## gas-phase reaction SiH2(thf) → SiH2 + THF, thf: tetrahydrofuran
ωB97M-V//PBE0-D3(BJ) results
remark: not checked against measurements
bond dissociation enthalpy at 298 K: 94.8 kJ/mol
Gibbs energy of reaction at 298 K and 1 bar: 51 kJ/mol
Gibbs energy of reaction at 500 K and 1 bar: 21 kJ/mol
Gibbs energy of reaction at 700 K and 1 bar: -8 kJ/mol

## amorphous HfO2 surface bearing 6.7 OH groups per nm², pivalic acid adsorbed, 1.19 nm² periodic slab model
transition-state theory on rev-vdW-DF2//r2SCAN+rVV10 results
remark: not checked against measurements; one patch of a glass that a learned potential made
Arrhenius activation energy of molecular desorption (250 °C): 1.28 eV
log10 of the rate constant of molecular desorption in s⁻¹ (150 °C): 2.9
log10 of the rate constant of molecular desorption in s⁻¹ (250 °C): 5.8
log10 of the rate constant of molecular desorption in s⁻¹ (350 °C): 7.8
log10 of the rate constant of molecular desorption in s⁻¹ (450 °C): 9.2

## second transition state in the aqueous cleavage of the Si-N bond of Si(OH)3-NH2 (a cluster model of silicon nitride) by NH2OH (by its O), 3 further explicit waters, etchant at 1 mol/L, associative path; at this point: H transfer
B3LYP-D4/C-PCM results
Si-N distance (bond to the leaving group): 1.958 Å
magnitude of the imaginary frequency: 961 cm-1

## Li2IrGa in F-43m, at the r2SCAN equilibrium geometry
r2SCAN + SOC results
product ρλ of resistivity and mean free path (constant mean free path): 10.5 ×10⁻¹⁶ Ω m²

## interstitial O in a stack of monoclinic HfO2(010) between W(110) electrodes, 1.7 Å from the electrode's outer plane at interface 1, 9.4×10¹³ per cm²
r2SCAN results
remark: one site in one model; only its sign was checked against measurements
shift of the electron barrier (positive if the effective work function rises): 0.07 eV

## interstitial hydrogen in amorphous Ga2O3, 180-atom cell, configuration 7
HSE06 (relaxed in HSE06) results
remark: a learned potential made the glass; not checked against measurements; the RPA puts such levels lower in energy
transition level below conduction band (+1/-1, between each charge's most stable site, counting only the hydride at -1): -0.26 eV
transition level below conduction band (+1/-1, between each charge's most stable site): 0.16 eV

## reaction Rh(acac)(cod)* + H* → Rh(cod)* + Hacac* on Rh(111), Hacac: acetylacetone (enol), acac: acetylacetonate, cod: 1,5-cyclooctadiene
rev-vdW-DF2 results
remark: this method missed its lab check; the path may rise further; a lower path, on which other bonds change too, may exist; only an estimate, as no saddle converged
activation barrier from the separately adsorbed reactants: 1.55 eV

## Gd-doped tetragonal (P42/nmc) HfO2 with Gd on 6.25% of cation sites and compensating vacancies on 1.56% of O sites, ε_xx = ε_yy = +3% referred to the polar phase's (111) plane, this phase's own lowest-energy orientation, one SQS realization, Hf30Gd2O63
r2SCAN+rVV10 results
remark: not checked against measurements; the tetragonal cell is distorted, and is tetragonal only on average
mean optical permittivity: 4.64